the gas-phase reaction between In(CH<sub>3</sub>)<sub>3</sub> and CF<sub>3</sub> yielding In(CH<sub>2</sub>)(CH<sub>3</sub>)<sub>2</sub> and CHF<sub>3</sub> by abstraction was studied in transition-state theory with Eckart tunneling on PW6B95-D3(BJ)//ωB97X-D3(BJ), where its log10 k at 100 °C (high-pressure limit, k in cm³ molecule⁻¹ s⁻¹) equals -18.0, its log10 k at 200 °C (high-pressure limit, k in cm³ molecule⁻¹ s⁻¹) equals -17.4, its log10 k at 300 °C (high-pressure limit, k in cm³ molecule⁻¹ s⁻¹) equals -17.0 and its log10 k at 400 °C (high-pressure limit, k in cm³ molecule⁻¹ s⁻¹) equals -16.6.
Within transition-state theory with Eckart tunneling on ωB97M-V//ωB97X-D3(BJ), the gas-phase protolysis Ru(CH3)Cp(CO)2 + HBr → RuCpBr(CO)2 + CH4 (remark: this method missed its lab check on rates) is found to have a log10 k at 100 °C (high-pressure limit, k in cm³ molecule⁻¹ s⁻¹) of -22.8, a log10 k at 200 °C (high-pressure limit, k in cm³ molecule⁻¹ s⁻¹) of -20.8, a log10 k at 300 °C (high-pressure limit, k in cm³ molecule⁻¹ s⁻¹) of -19.5 and a log10 k at 400 °C (high-pressure limit, k in cm³ molecule⁻¹ s⁻¹) of -18.6.
Within transition-state theory with Eckart tunneling on PW6B95-D3(BJ)//ωB97X-D3(BJ), the protonolysis reaction GeH(OH)<sub>3</sub>(g) + H<sub>2</sub>O(g) → Ge(OH)<sub>4</sub>(g) + H<sub>2</sub>(g) (remark: the same calculation in ωB97M-V missed its lab check on rates) is found to have a log10 k at 100 °C (high-pressure limit, k in cm³ molecule⁻¹ s⁻¹) of -35.2, a log10 k at 200 °C (high-pressure limit, k in cm³ molecule⁻¹ s⁻¹) of -31.0, a log10 k at 300 °C (high-pressure limit, k in cm³ molecule⁻¹ s⁻¹) of -28.1 and a log10 k at 400 °C (high-pressure limit, k in cm³ molecule⁻¹ s⁻¹) of -26.0.
the gas-phase reaction Ir(Me-amd)(CO)<sub>2</sub> + O → Ir(CH<sub>3</sub>NC(CH<sub>3</sub>)NCH<sub>2</sub>)(CO)<sub>2</sub> + OH (Me-amd: N,N'-dimethylacetamidinate) was studied in transition-state theory with Eckart tunneling on PW6B95-D3(BJ)//ωB97X-D3(BJ) (remark: not checked against measurements; in ωB97M-V at 300 °C it's limited by collisions, so only an upper bound; overstated, as the saddle lies below the reactants; the pair may be trapped as a complex), where its log10 k at 100 °C (high-pressure limit, k in cm³ molecule⁻¹ s⁻¹) equals -9.2, its log10 k at 200 °C (high-pressure limit, k in cm³ molecule⁻¹ s⁻¹) equals -9.2, its log10 k at 300 °C (high-pressure limit, k in cm³ molecule⁻¹ s⁻¹) equals -9.2 and its log10 k at 400 °C (high-pressure limit, k in cm³ molecule⁻¹ s⁻¹) equals -9.4.
the protonolysis reaction Al(CH<sub>3</sub>O)(CH<sub>3</sub>)Cl(g) + CH<sub>3</sub>OH(g) → Al(CH<sub>3</sub>O)<sub>2</sub>Cl(g) + CH<sub>4</sub>(g) was studied in transition-state theory with Eckart tunneling on PBE0-D3(BJ)//ωB97X-D3(BJ) (remark: the same calculation in ωB97M-V missed its lab check on rates; overstated, as the saddle lies below the reactants), where its log10 k at 100 °C (high-pressure limit, k in cm³ molecule⁻¹ s⁻¹) equals -12.1, its log10 k at 200 °C (high-pressure limit, k in cm³ molecule⁻¹ s⁻¹) equals -12.6, its log10 k at 300 °C (high-pressure limit, k in cm³ molecule⁻¹ s⁻¹) equals -12.9 and its log10 k at 400 °C (high-pressure limit, k in cm³ molecule⁻¹ s⁻¹) equals -13.1.
the protolytic cleavage of a ligand from TaF<sub>5</sub> by CH<sub>3</sub>C(O)OH yielding Ta(CH<sub>3</sub>C(O)O)F<sub>4</sub> and HF in the gas phase was studied in transition-state theory with Eckart tunneling on r2SCAN-D4//ωB97X-D3(BJ) (remark: the same calculation in ωB97M-V missed its lab check on rates; overstated, as the saddle lies below the reactants), where its log10 k at 100 °C (high-pressure limit, k in cm³ molecule⁻¹ s⁻¹) equals -12.3, its log10 k at 200 °C (high-pressure limit, k in cm³ molecule⁻¹ s⁻¹) equals -12.8, its log10 k at 300 °C (high-pressure limit, k in cm³ molecule⁻¹ s⁻¹) equals -13.2 and its log10 k at 400 °C (high-pressure limit, k in cm³ molecule⁻¹ s⁻¹) equals -13.4.
Within transition-state theory with Eckart tunneling on r2SCAN-D4//ωB97X-D3(BJ), the gas-phase oxygen transfer Rh(acac)(cod) + N2O → RhO(acac)(cod) + N2 (acac: acetylacetonate, cod: 1,5-cyclooctadiene) (remark: the same calculation in ωB97M-V missed its lab check on rates; needs a change of spin, so may be far slower; a far lower saddle may exist) is found to have a base-10 logarithm of the bimolecular rate constant in cm³ molecule⁻¹ s⁻¹ for the triplet path at 100 °C in the high-pressure limit of -34.5, a base-10 logarithm of the bimolecular rate constant in cm³ molecule⁻¹ s⁻¹ for the triplet path at 200 °C in the high-pressure limit of -29.9, a base-10 logarithm of the bimolecular rate constant in cm³ molecule⁻¹ s⁻¹ for the triplet path at 300 °C in the high-pressure limit of -26.9 and a base-10 logarithm of the bimolecular rate constant in cm³ molecule⁻¹ s⁻¹ for the triplet path at 400 °C in the high-pressure limit of -24.7.
Within transition-state theory with Eckart tunneling on CCSD(T)//ωB97X-D3(BJ), the homogeneous gas reaction in which TaH<sub>3</sub>Br<sub>2</sub> and SiH<sub>4</sub> swap ligands to yield TaH<sub>4</sub>Br and SiH<sub>3</sub>Br (remark: not checked against measurements; its basis overbinds saddles with such heavy atoms, so the barrier is probably too low) is found to have a log10 k at 100 °C (high-pressure limit, k in cm³ molecule⁻¹ s⁻¹) of -27.4, a log10 k at 200 °C (high-pressure limit, k in cm³ molecule⁻¹ s⁻¹) of -23.4, a log10 k at 300 °C (high-pressure limit, k in cm³ molecule⁻¹ s⁻¹) of -21.1 and a log10 k at 400 °C (high-pressure limit, k in cm³ molecule⁻¹ s⁻¹) of -20.0.
Within transition-state theory with Eckart tunneling on PW6B95-D3(BJ)//ωB97X-D3(BJ), the gas-phase oxidative addition RhCl3 + CH4 → RhH(CH3)Cl3 (remark: the same calculation in ωB97M-V missed its lab check on rates; a ground state's spin is unsure; a lower saddle may exist; needs a change of spin, so may be far slower; may be far slower at low pressure; a path in another spin may be far faster) is found to have a base-10 logarithm of the bimolecular rate constant in cm³ molecule⁻¹ s⁻¹ for the triplet path at 100 °C in the high-pressure limit of -28.1, a base-10 logarithm of the bimolecular rate constant in cm³ molecule⁻¹ s⁻¹ for the triplet path at 200 °C in the high-pressure limit of -24.7, a base-10 logarithm of the bimolecular rate constant in cm³ molecule⁻¹ s⁻¹ for the triplet path at 300 °C in the high-pressure limit of -22.4 and a base-10 logarithm of the bimolecular rate constant in cm³ molecule⁻¹ s⁻¹ for the triplet path at 400 °C in the high-pressure limit of -20.8.
the gas-phase abstraction SiH(N(CH3)2)3 + O → SiH(N(CH2)(CH3))(N(CH3)2)2 + OH was studied in transition-state theory with Eckart tunneling on PBE0-D3(BJ)//ωB97X-D3(BJ) (remark: overstated, as the saddle lies below the reactants), where its log10 k at 100 °C (high-pressure limit, k in cm³ molecule⁻¹ s⁻¹) equals -9.5, its log10 k at 200 °C (high-pressure limit, k in cm³ molecule⁻¹ s⁻¹) equals -9.8, its log10 k at 300 °C (high-pressure limit, k in cm³ molecule⁻¹ s⁻¹) equals -10.0 and its log10 k at 400 °C (high-pressure limit, k in cm³ molecule⁻¹ s⁻¹) equals -10.2.
the gas-phase abstraction BBr3 + GeH3 → BBr2 + GeH3Br was studied in transition-state theory with Eckart tunneling on PW6B95-D3(BJ)//ωB97X-D3(BJ), where its log10 k at 100 °C (high-pressure limit, k in cm³ molecule⁻¹ s⁻¹) equals -21.8, its log10 k at 200 °C (high-pressure limit, k in cm³ molecule⁻¹ s⁻¹) equals -20.1, its log10 k at 300 °C (high-pressure limit, k in cm³ molecule⁻¹ s⁻¹) equals -18.9 and its log10 k at 400 °C (high-pressure limit, k in cm³ molecule⁻¹ s⁻¹) equals -18.1.
the gas-phase oxygen transfer Ir(CH2CHCH2)(CO)3 + N2O → IrO(CH2CHCH2)(CO)3 + N2 was studied in transition-state theory with Eckart tunneling on PW6B95-D3(BJ)//ωB97X-D3(BJ) (remark: the same calculation in ωB97M-V missed its lab check on rates; the pair may be trapped as a complex; a far lower saddle may exist), where its log10 k at 100 °C (high-pressure limit, k in cm³ molecule⁻¹ s⁻¹) equals -38.8, its log10 k at 200 °C (high-pressure limit, k in cm³ molecule⁻¹ s⁻¹) equals -33.3, its log10 k at 300 °C (high-pressure limit, k in cm³ molecule⁻¹ s⁻¹) equals -29.7 and its log10 k at 400 °C (high-pressure limit, k in cm³ molecule⁻¹ s⁻¹) equals -27.1.